TiCoNiSi3 in R3m, -1% biaxial strain in the (0001) plane by revPBE -> density of states within about 0.2 eV of the Fermi energy 0.450 states/eV per atom
hexagonal Sc<sub>2</sub>LuAlO<sub>6</sub> in No. 187, at 6 gigapascals by LAK -> V/N 11.9 A^3/atom
PtNiSi2 in Pmn21 by DFT (PBEsol) -> V/N 13.5 A^3/atom
MgAl<sub>2</sub>Se<sub>4</sub>, freestanding sheet by WC -> IP 4.90 eV